Calculated properties

Formula & Symmetry & Case & Method & Result \\
\hline
AlB2-type CaGa2 & P6/mmm & (11-20) surface, 8.6 Å film & r²SCAN & D(E) averaged from about 0.2 eV below to about 0.2 eV above E$_{F}$ 0.780 states/eV per atom \\
KMgNiO$_{6}$I & P312 & - & HSE06 & calculated band gap 4.02 eV \\
Y$_{2}$AlSnGe$_{2}$ & - & film with its surfaces parallel to the (100) planes, thickness t ≈ 10 Å (ordered-cell indices) & LDA & D(E) averaged from about 0.2 eV below to about 0.2 eV above E$_{F}$ 0.516 states/eV per atom \\
ZrTaN$_{2}$ & P$\bar{3}$m1 & - & PET-OMat-S (machine-learned potential) & formation enthalpy -1.18 eV atom⁻¹ \\
Bi2Sb2STe5 & Cm & neutral Te vacancy (site 1 of 5), 30-atom cell & rVV10 & avg. 1NN radial relaxation around the defect (+ outward, − inward) -0.224 angstrom; displacement d$_{max}$ of the most displaced host atom 0.237 angstrom \\
zinc chloride (ZnCl$_{2}$) & I$\bar{4}$2d & (110) slab, t$_{film}$ = 5.8 Å & PBEsol & specific surface energy 0.15 J m⁻² \\
Sc6FeSb2 & P-62m & Sn substituting for Sb, 1 in 6 & PET-OMAD-S (machine-learned potential) & substitution energy E$_{sub}$ 0.64 eV \\
LaBiS$_{3}$ & P3m1 & (11$\bar{2}$0) slab, t$_{film}$ = 4.6 Å & PBE & calculated band gap 1.56 eV \\